Simulation summary

crystal; case; theory; remark; result
a Si dangling bond (backed by two Si and one O) near the interface of HfO2 on Si(001); 0.4 Å into the Si from interface 1, the upper (001) face of Si against HfO2, total charge -1, reaction: Si-H + H in a bond of the channel → bare Si + H2; DFT-r2SCAN; "one path at one site in one model; the bonds that change differ from those named; the same calculation in HSE06 missed its lab check"; "energy of the initial state relative to the neutral dangling bond alone, H2 in the gas and an electron at the conduction edge of Si -0.23 eV; energy of the transition state relative to the neutral dangling bond alone, H2 in the gas and an electron at the conduction edge of Si 0.91 eV; energy of the final state relative to the neutral dangling bond alone, H2 in the gas and an electron at the conduction edge of Si 0.32 eV"
near-interface Si dangling bond backed by three Si, Al2O3 on Si(001); 0.9 Å into the Si from interface 1, the upper (001) face of Si against Al2O3, total charge -1, reaction: Si-H + H in a bond of the channel → bare Si + H2; DFT-r2SCAN; "one path at one site in one model; the bonds that change differ from those named; the same calculation in HSE06 missed its lab check"; "energy of the initial state relative to the neutral dangling bond alone, H2 in the gas and an electron at the conduction edge of Si -0.72 eV; energy of the transition state relative to the neutral dangling bond alone, H2 in the gas and an electron at the conduction edge of Si 1.25 eV"